Calculated properties

Within r2SCAN+rVV10, a surface Rh atom (bonded to H and 9 Rh, and to C of the adsorbate; level with the adsorbate-free surface's top heavy atom) beside intact adsorbed Ta(NMe2)5 on pristine Rh(111) (coverage 1.01 per nm²) (remark: at best metastable, as a reacted form is lower) is found to have a length of the Rh–H bond of 1.91 Å, a shortest Rh-Rh bond distance of 2.61 Å, a d_max(Rh–Rh) of 2.76 Å and a d(Rh–C_ads) of 2.45 Å.